Simulation summary

NiZrWN4 (nickel zirconium tungsten nitride) in I4/mcm, no. 140 by r²SCAN => enthalpy of formation -0.6 eV atom⁻¹